ordered Ga0.4Al0.6Sb [Cm], point defect Ge_Sb (site 1 of 5), 1/15 substitution / DFT (LDA) (remark: doubtful) / substitution energy: 0.52 eV
ordered Ge0.2Si0.8C [R3m], point defect B_Si (site 2 of 4), 1/16 substitution / DFT (PBE) / lattice constant a: 3.106 Å / lattice constant c: 38.26 Å / mean distance from the doped site to its 4 nearest neighbours: 1.782 Å / change in volume per atom: -1.632 %
In4P2AsBi [P1] / DFT (PBEsol) / volume: 28.9 Å³/atom
W4Te3SSe4 [Pm] / rev-vdW-DF2 / volume: 22.2 Å³/atom
V2AlC MAX phase [P63/mmc], Hg substituting for Al, 1 in 8 / DFT (r2SCAN) / density of states within about 0.4 eV of the Fermi level: 0.566 states/eV per atom
MoB2 [P6_3/mmc], point defect V_B[0] (site 3 of 3), supercell of 48 atoms, under boron-rich conditions / DFT (r2SCAN) (remark: doubtful) / formation energy: 0.69 eV
Tl3InS4 [I422] / vdW-DF / volume: 30.0 Å³/atom
ordered AlTe0.5Se0.5, 2D sheet / DFT (r2SCAN) / lattice constant a: 3.928 Å / mean distance to the nearest neighbour: 2.553 Å / height between the outermost atoms: 4.968 Å / mean distance from Se to its 3 nearest neighbours: 2.503 Å
Ga3AlSbPAs2 [Pm] / DFT (PBEsol) (remark: doubtful) / mean electron effective mass: 0.15 m_e
Pt10GaAlP2 [Pmmm], point defect V_Pt[0] (site 2 of 4), 28-atom simulation cell / DFT (PBEsol) / largest shift of a host atom: 0.088 Å
ZnTe / vdW-DF-cx / shear modulus (Hill average): 20.68 GPa / Young's modulus (Hill average): 54.38 GPa / elastic constant C11: 66.56 GPa / elastic constant C12: 40.05 GPa / elastic constant C44: 27.87 GPa / Poisson's ratio (Hill average): 0.315; vs measured: shear modulus = 23 GPa (polycrystal, 298 K), Young's modulus = 61.1 GPa, C11 = 71.1 GPa (B3, single crystal, 295 K), C12 = 40.7 GPa (300 K), C44 = 31.2 GPa (cubic), Poisson's ratio = 0.31
hP12-WB2, point defect N_B (site 3 of 3), x_N = 4.17% / DFT (r2SCAN) / density of states within about 0.4 eV of the Fermi level: 0.373 states/eV per atom
NiPt3Si4 [I4mm], point defect V_Si[0] (next to 1 Ni and 5 Pt), relative to the pure elements, supercell of 32 atoms / DFT (PBE) / formation energy: 0.72 eV
WC-type MoN(11-20) slab, t_film = 4.3 Å / DFT (PBEsol) / mean distance to the nearest neighbour: 2.073 Å / distance between the film's outermost nuclei: 2.682 Å / shortest distance between two atoms: 2.045 Å
HgTiN2 [P3m1] / SevenNet-0 (machine-learned potential) (remark: without LO-TO splitting) / highest zone-center phonon frequency: 887 cm-1
Al5GaN6 [P31m] / DFT (PBEsol) / hole mass (harmonic mean over directions): 0.679 m_e / shear modulus (Hill average): 116.8 GPa / Young's modulus (Hill average): 293.0 GPa / elastic constant C11: 371.9 GPa / elastic constant C12: 134.6 GPa